Calculated properties

[rev-vdW-DF2] SiCl adsorbed on Si-terminated Mo3Si(110) precovered with 14.8 F per nm², 1.35 nm² cell (remark: this method missed its lab check on clean surfaces; the surface itself rearranges; the layer rearranges into a higher form than its reference, and a lower one may exist; the layer has a lower arrangement that the search missed; may include a further rebuilding of the surface): reaction energy to form it from the gases SiH₄, HCl and H₂ = -0.69 eV
[PBEsol on r²SCAN geometries] nickel monoaluminide (NiAl) [Pm-3m, No. 221], scandium impurity atoms dissolved, chemical-potential range limited by precipitation of the pure elements or by vacancies forming spontaneously, without other compounds as competing phases (remark: the same calculation in r2SCAN missed its lab check; this route is in doubt): equilibrium activation energy for diffusion by the Ni vacancy mechanism, relative to its most stable site (Ni-rich limit) = 6.57 eV, equilibrium activation energy for diffusion by the Al vacancy mechanism, relative to its most stable site (Ni-rich limit) = 2.69 eV, equilibrium activation energy for diffusion by the Ni vacancy mechanism, relative to its most stable site (Al-rich limit) = 3.21 eV, equilibrium activation energy for diffusion by the Al vacancy mechanism, relative to its most stable site (Al-rich limit) = 3.81 eV
[DFT-HSE06] wurtzite gallium mononitride [P6₃mc, No. 186], pair made of a Si atom occupying a Ga lattice site and a Li atom occupying a Ga lattice site, charge +1, spin 1, about C1 symmetry, nucleus: Li with 4 N at 1.93 to 2.31 Å, part of the defect, 2.23 Å from the atom with the most spin: p-orbital spin population in the atom's PAW sphere = 0.006 electrons
[HSE06 on r²SCAN+rVV10 geometries] zinc blende GaN with Cr on 8.33% of the cation sites, stress-free, one quasi-random Ga44Cr4N48 cell (remark: not checked against measurements): valence-band maximum relative to that of the wurtzite phase, aligned at the anions = 0.35 eV, conduction-band offset relative to the wurtzite phase, aligned at the anions = -0.14 eV
[HISS] O-site Cl in amorphous Ga-Zn mixed oxide ([Ga]:[Zn] = 1:1), O site, originally CN = 3 with r(O–Ga) = 1.85, 1.89 Å and r(O–Zn) = 1.97 Å, E_C − E_F = 0, w.r.t. ½Cl₂ and ½O₂ (remark: a learned potential made the glass; not checked against measurements; one site in one model): charged-state formation energy (q = +1) = 2.98 eV
[r²SCAN molecular dynamics] rearranged form of bare β-Ga2O3(010), then modified (O replaced by 2 Cl: 0.7 per nm²), recoil ejection of Cl from the surface, kick along the outward normal to the Cl atom, which has 2 Cl-Ga bonds to the surface and is outermost, 1.37 nm² cell at 0 K, one trajectory after a recoil of 5.854 eV: net upward shift of the chlorine atom 98.21 fs into the trajectory = 3.57 Å
[rev-vdW-DF2] SiH₂CH₃/TaSi₂(10-12) (Si termination, CH₃O precoverage 7.9 nm⁻²), 1.53 nm² of surface per periodic cell (remark: the surface itself rearranges; the layer rearranges into a higher form than its reference, and a lower one may exist; an adsorbed state may be short-lived; the layer has a lower arrangement that the search missed; the search may have missed a lower arrangement of the layer; may include a further rebuilding of the surface): minimum Si(ads)-Si(surf) bond distance = 2.32 Å, closest Si(ads)–Ta(surf) contact = 2.80 Å, closest H(ads)–Ta(surf) contact = 1.94 Å, longest carbon-hydrogen bond length in the adsorbate = 1.10 Å, C–Si bond distance in the adsorbate = 1.89 Å, longest silicon-hydrogen bond length in the adsorbate = 1.63 Å
[DFT-HSE06] quartz (silicon(IV) oxide) [P3₂21, No. 154], pair made of a S atom occupying an O lattice site and a Ga atom occupying a Si lattice site, global-minimum configuration found for each charge state (remark: not checked against measurements): ΔE^f (q = -1, E_F = E_v, hydrostatic, ΔV/V_0 = -1.5%) = 96 meV, ΔE^f (q = -1, E_F = E_v, hydrostatic, ΔV/V_0 = +1.5%) = -93 meV, ΔE_form (-2% biaxial strain, (001) plane, q = -1, E_F at VBM) = 264 meV, ΔE_form (+2% biaxial strain, (001) plane, q = -1, E_F at VBM) = -256 meV, strain-induced shift in formation energy for the lowest-energy defect orientation, uniaxial stress along [100], -1% strain, q = -1, E_F = E_VBM = 34 meV, strain-induced shift in formation energy for the lowest-energy defect orientation, uniaxial stress along [100], +1% strain, q = -1, E_F = E_VBM = -103 meV